DFT results

According to hybrid DFT (HSE06), a Ca2VIr3(10-10) slab (P63/mmc) (9.5 Å thick film) has a calculated E_g of 0.00 eV.
According to hybrid DFT (HSE06), an O substitutional on P in BaCu2P4 (Fddd) (1 of 24 replaced) has a DOS near E_F (about ±0.4 eV) of 0.115 states/eV per atom.
At the hybrid DFT (HSE06) level, Si substituting for Ge (5-fold site) in La3Pd4Ge4 (C2/m) (1 in 12) shows a substitution energy E_sub of -0.17 eV.
At the DFT (r2SCAN) level, an As substitutional on Se in MgCd3Se4 (P-43m) (1 of 16 replaced) shows a substitution energy E_sub of 2.55 eV.
According to N12, a Ti substitutional on Nb in Nb3Rh (Pm-3n) (1 of 24 replaced) (remark: doubtful: it includes the strain energy of another functional's geometry) has a substitution energy E_sub of -0.31 eV.
According to DFT (r2SCAN), the (100) surface of LaPdAgSn2 (P4/nmm) (9.1 Å film) has a surface energy γ of 1.03 J/m^2.
According to DFT (PBEsol), RbNdS2 (R-3m) has an a of 4.150 Å, a cell parameter along the c axis of 22.55 Å, a D_calc of 4.351 g/cc, a mean NN distance of 2.935 Å and an average distance from Nd to its 6 nearest neighbors of 2.806 Å. In experiments on RbNdS2 (R-3m), a = 4.189, c = 22.89 Å (α-NaFeO2 type, X-ray diffraction).
According to DFT (PBEsol), Zr2Ti4CrN7 (I4/mmm) (remark: not the ground state) has a degree of spin polarisation around E_F of -0.68 %, a G_Hill of 167.6 GPa, a Hill Young's modulus E_H of 416.1 GPa, a second-order elastic constant C11 of 490.0 GPa, a second-order elastic constant C12 of 199.0 GPa and a second-order elastic constant C13 of 115.7 GPa.
According to r2SCAN+D3(BJ), a Zn substitutional on Si in SiS2 (P21/c) (1 of 12 replaced) has a total spin magnetic moment of the cell of 2 Bohr magnetons and a largest local spin magnetic moment μ_spin of 0.280 Bohr magnetons.
According to hybrid DFT (HSE06), Sc2BiSbO8 (Cmmm) has a calculated E_g^dir of 2.342 eV.
According to SCAN, Bi4MoWO12 (C2) (remark: doubtful: it includes the strain energy of another functional's geometry) has an excess enthalpy over a mechanical mixture of Aea2 Bi2WO6 and Aea2 Bi2MoO6 of 0.754 meV atom⁻¹.
According to DFT (LDA), the neutral La vacancy (site 3 of 4) in La2BiO5 (C2) (32-site supercell, all Δμ = 0 relative to the elemental phases) (remark: doubtful: it includes the strain energy of another functional's geometry) has a formation energy of 12.25 eV.
According to MACE-MPA-0 (machine-learned potential), B2Al8P2Sb7As (Pm) has a heat of formation of -0.07 eV atom⁻¹.
According to DFT (PBEsol), a Br substitutional on O (6-fold site) in SrCu2O3 (Pmmn) (1 of 24 replaced) has a substitution energy E_sub of 3.28 eV.
According to DFT (PBEsol), Zr6SiSb2 (P-62m) has a second-order elastic constant C33 of 192.4 GPa, a second-order elastic constant C44 of 73.65 GPa, a Hill-averaged Poisson ratio of 0.280, a longitudinal sound speed in the polycrystalline material of 5.454 km s⁻¹, an isotropic aggregate V_S of 3.016 km s⁻¹ and a θ_D from elastic constants of 362.2 K.
At the optB88-vdW level, a neutral Ge vacancy (9-fold site) in Hf2TiNi4Ge4 (Immm) (33-atom cell, from the pure elements) (remark: doubtful: it includes the strain energy of another functional's geometry) shows a formation energy of 1.80 eV.
According to DFT (r2SCAN), an Al substitutional on In (4-fold site) in In5S8 (I-4m2) (1 of 10 replaced) has a substitution energy E_sub of -0.92 eV.
At the hybrid DFT (HSE06) level, a neutral Hg-on-Cd antisite in CdHg3S2Te2 (Amm2) (32-atom cell, from the pure elements) (remark: doubtful: it includes the strain energy of another functional's geometry) shows a formation energy of 0.84 eV.
At the DFT (r2SCAN) level, a HfZrCSb(11-20) slab (P-3m1) (8.5 Å thick film) shows a surface energy γ of 1.71 J/m^2.
At the DFT (PBEsol) level, a (100) slab of Na4InBr5 (approx. thickness: 14 Å, orientation: {310} (parent cubic basis)) shows a calculated E_g^dir of 2.291 eV.
According to vdW-DF-cx, a Br substitutional on O (next to 1 V) in ZrV2O7 (Pa-3) (1 of 28 replaced) (remark: doubtful: it includes the strain energy of another functional's geometry) has a substitution energy E_sub of 2.70 eV.
At the MS-B86bl level, a Sc2ZrN3(0 0 1) slab (Immm) (19.1 Å thick film) shows a work function Φ of 1.79 eV.
At the HISS level, the neutral Pt vacancy (next to 3 Se and 3 Te) in a sheet of Pt3Se4Te2 (27-atom simulation cell) shows a calculated largest energy gap near the Fermi level of 0.530 eV and a calculated HOMO-LUMO gap of 0.530 eV.
At the DFT (PBEsol) level, In3GaTeSeS2 (Pm) shows a harmonic mean of the directional hole effective masses of 0.433 m₀, a G_Hill of 19.54 GPa, a Hill Young's modulus E_H of 47.92 GPa, a Hill-averaged Poisson ratio of 0.226, a longitudinal sound speed in the polycrystalline material of 3.118 km s⁻¹ and an isotropic aggregate V_S of 1.854 km s⁻¹.
According to DFT (r2SCAN), TaMoC2 (P2) has a bulk modulus B of 331 GPa.
According to DFT (r2SCAN), Si substituting for Al in Ti2Pd9Al (P4/mmm) (1 in 4) has a DOS near E_F (about ±0.4 eV) of 0.346 states/eV per atom.
According to DFT (PBEsol), a Zn substitutional on Al (next to 8 Al, 1 Mo, 1 Ti and 2 W) in TiWMoAl9 (Fmm2) (1 of 27 replaced) has a DOS near E_F (about ±0.4 eV) of 0.332 states/eV per atom.
At the MACE-MPA-0 (machine-learned potential) level, the (100) surface of Cs2SnCl3Br (I4mm) (8.2 Å film) shows a surface energy γ of 0.16 J/m^2.
According to MACE-MPA-0 (machine-learned potential), Ca3Pt2Au (Cmmm) has a G_Hill of 24.90 GPa, a Hill Young's modulus E_H of 66.13 GPa, a Hill-averaged Poisson ratio of 0.328, a longitudinal sound speed in the polycrystalline material of 3.312 km s⁻¹, an isotropic aggregate V_S of 1.675 km s⁻¹ and a θ_D from elastic constants of 199.3 K.
At the DFT (r2SCAN) level, a neutral Se-on-S antisite in Y6PSe3S2 (C2/m) (36-atom cell) shows a DOS near E_F (about ±0.4 eV) of 0.370 states/eV per atom.
According to MACE-MPA-0 (machine-learned potential), a Mn substitutional on Sc in YScPt2 (Fm-3m) (1 of 8 replaced) has a substitution energy E_sub of 1.67 eV.
According to DFT (PBEsol), a neutral Ta interstitial in TaNbC2 (P31m) (36-atom simulation cell) has a DOS near E_F (about ±0.4 eV) of 0.472 states/eV per atom.